Calculated properties

| compound | space group | system | method | result |
|---|---|---|---|---|
| Y6SbAs2P3 | C2/m, No. 12 | Mössbauer signal from 121Sb nuclei | r²SCAN | δ_IS (Sb, rel. to InSb) 1.34 mm/s; nuclear quadrupole coupling constant of antimony -0.74 mm/s; V_zz(Sb) 1.69 ×10²¹ V/m²; asymmetry parameter η of the Sb EFG tensor 0.36 |
| Tl3Sc(PO4)2 | P-3m1, No. 164 | - | r²SCAN | ΔE_f -2.3 eV atom⁻¹ |
| Sr3SbSe4 | I4/mmm, No. 139 | - | r²SCAN+rVV10 | ⟨V_Bader⟩(Sr) 19.3 Å³; ⟨V_Bader⟩(Sb) 28.5 Å³; ⟨V_Bader⟩(Se) 37.4 Å³ |
| Ho3ReB7 | Cmcm, No. 63 | - | r²SCAN | ΔE_f -0.7 eV atom⁻¹ |
| YIrF7 | P21/c, No. 14 | - | HSE06 | computed bandgap energy 2.3 eV |
| C6HN2OS4 | Fdd2, No. 43 | - | r²SCAN+rVV10 | interband ε_2 at 3 eV 3.9; interband ε_2 at 5 eV 1.6 |
| gold(II) fluoride (AuF2) | I4/mcm, No. 140 | - | r²SCAN shifted to the HSE06 gap | computed excess of the optical onset over the energy gap 0.16 eV; direct-transition absorption onset at α = 10 × 10⁴ cm⁻¹ 2.22 eV; direct absorption coefficient at 589 nm 2.9 per μm; ideal solar cell efficiency for a 0.5 μm thick absorber with direct absorption only 20.3 % |
| Ca2PdPt4Ga3 | P-4m2, No. 115 | - | r²SCAN | mean Bader charge on calcium atoms 1.45 e; mean Bader charge on palladium atoms -0.31 e; mean Bader charge on platinum atoms -1.05 e; mean Bader charge on gallium atoms 0.53 e |
| La2NSe | R3m | - | r²SCAN | V_zz(N) 0.27 ×10²¹ V/m²; asymmetry parameter η of the N EFG tensor 0.00; unsigned quadrupole coupling constant (QCC) of N 0.135 MHz; maximum nitrogen nuclear quadrupole resonance (NQR) frequency 0.101 MHz; V_zz(Se) 3.43 ×10²¹ V/m²; asymmetry parameter η of the Se EFG tensor 0.00 |
| NaFeN | P21/c | - | r²SCAN | mean Bader charge on sodium atoms 0.82 e; mean Bader charge on iron atoms 0.79 e; mean Bader charge on nitrogen atoms -1.61 e |
| Tl4PaNp3O12 | R-3 | - | r²SCAN+U | energy above the ground-state hull 31 meV/atom; crystallographic density D_x 9.83 g/cc |
| Sr2YCu2CrO8 | P4/mmm | - | r²SCAN | ⟨μ_spin(Cu)⟩ including induced moments 0.61 μ_B; ⟨μ_spin(Cr)⟩ including induced moments 0.95 μ_B |